Task: estimate the GGA-PBEsol result for an isolated sheet of NbSe2 (niobium diselenide) (remark: without LO-TO splitting).
Answer: ω_max(Γ) 295 cm-1